Calculated properties

We ran r²SCAN on WTiC2 [P-6m2] and found that its DOS within ~0.2 eV of E$_{F}$ is 0.351 states/eV per atom and its average Fermi velocity is 6.437 10⁵ m/s.